crystal & symmetry & functional & net spin moment [μB per atom] \\
\hline
CdTiTeO6 & P312 & r2SCAN+rVV10 & 0.00 \\
MoO₃Sr & Pm3̄m, cubic & PBEsol & 0.00 \\